Task: estimate the r2SCAN + defect scattering theory result for O at a vacancy of Ni near Ni on Al's site in Al3Ni2 in P-3m1, #164 (replacing one 1a Al atom) (remark: not checked against measurements; it's magnetic in only some functionals).
Answer: direction-averaged residual resistivity per atomic percent in the dilute limit 39.6 μΩ cm per at.%, dilute-limit defect resistivity per at.% for current along a 33.9 μΩ cm per at.% and c-axis residual resistivity per atomic percent in the dilute limit 51.1 μΩ cm per at.%

Task: estimate the PBEsol + defect scattering theory result for Cl at a vacancy of Al near Al on Sc's site in ScAl in Pm-3m (remark: not checked against measurements; may not be converged with the cell's size; may depend on the cell's size).
Answer: dilute-limit defect resistivity per at.% 53.7 μΩ cm per at.%

Q: What does RPBE + defect scattering theory give for a pair made of an interstitial N atom and a vacant Al site in Mo3Al8 in C2/m, #12 (V_Al(4i) whose nearest Al neighbor lies at 2.68 Å, β = 101°) (remark: not checked against measurements; only the initial slope, as a whole at.% may add far less)?
A: The direction-averaged residual resistivity per atomic percent in the dilute limit is 1570 μΩ cm per at.%.

Q: What does r2SCAN + defect scattering theory give for interstitial O next to a vacancy of Lu in LuSi in Cmcm (remark: not checked against measurements; probably only metastable against splitting into two defects)?
A: The direction-averaged residual resistivity per atomic percent in the dilute limit is 68.3 μΩ cm per at.%, the dilute-limit defect resistivity per at.% for current along a is 104 μΩ cm per at.%, the Δρ_0,b/c in the dilute limit is 84.9 μΩ cm per at.% and the c-axis residual resistivity per atomic percent in the dilute limit is 16.2 μΩ cm per at.%.

Task: estimate the RPBE + defect scattering theory result for a pair made of an interstitial B atom and a vacant vanadium site in VSi2 (vanadium disilicide) in P6222, #180 (in a hole beside the vacant site) (remark: not checked against measurements; only the initial slope, as a whole at.% may add far less).
Answer: direction-averaged residual resistivity per atomic percent in the dilute limit 81.9 μΩ cm per at.%

Q: What does r2SCAN + defect scattering theory give for off-center F on Si's site in ZrSi2 in Cmcm (the 4c Si site whose nearest neighbor is Si at 2.60 Å) (remark: not checked against measurements; another form may be the real one)?
A: The dilute-limit defect resistivity per at.% for current along a is 23.5 μΩ cm per at.%.

Task: estimate the r2SCAN + defect scattering theory result for a pair made of an interstitial H atom and a vacant Cu site in AlCu in C2/m, #12 (Cu vacancy at the 4i site, nearest neighbor Al at 2.38 Å, β = 125°) (remark: not checked against measurements).
Answer: direction-averaged residual resistivity per atomic percent in the dilute limit 5.95 μΩ cm per at.%, dilute-limit defect resistivity per at.% for current along a 6.61 μΩ cm per at.%, Δρ_0,b/c in the dilute limit 4.90 μΩ cm per at.% and c-axis residual resistivity per atomic percent in the dilute limit 6.12 μΩ cm per at.%

Task: estimate the LAK + defect scattering theory result for a pair made of an interstitial N atom and a vacant Al site in Al3Ta (tantalum trialuminide) in I4/mmm, #139 (Al(2b) vacancy in the D0₂₂ phase) (remark: not checked against measurements; only the initial slope, as a whole at.% may add far less; may not be converged with the cell's size; spin-orbit coupling would change it).
Answer: direction-averaged residual resistivity per atomic percent in the dilute limit 60.2 μΩ cm per at.%

Q: What does LAK + defect scattering theory give for a pair made of an interstitial N atom and a vacant Hf site in HfSi2 (hafnium disilicide) in Cmcm, #63 (remark: not checked against measurements)?
A: The direction-averaged residual resistivity per atomic percent in the dilute limit is 77.5 μΩ cm per at.%.

Q: What does RPBE + defect scattering theory give for the rearranged defect that began as N on Al's site in Nb3Al in Pm-3n (remark: not checked against measurements; the lattice has imaginary phonons in one or more functionals; may not be converged with the cell's size; a host atom left its site as it relaxed; probably only metastable against splitting into two defects)?
A: The dilute-limit defect resistivity per at.% is 53.3 μΩ cm per at.%.

Task: estimate the PBEsol + defect scattering theory result for a pair made of an interstitial N atom and a vacant Ni site in Al3Ni5 in Cmmm, #65 (Ni(4e) vacancy, axes chosen with b > a) (remark: not checked against measurements).
Answer: direction-averaged residual resistivity per atomic percent in the dilute limit 37.5 μΩ cm per at.%

Task: estimate the PBEsol + defect scattering theory result for a pair made of an interstitial B atom and a vacant Nb site in NbSi2 (niobium disilicide) in P6222, #180 (in a hole beside the vacant site) (remark: not checked against measurements).
Answer: direction-averaged residual resistivity per atomic percent in the dilute limit 78.6 μΩ cm per at.%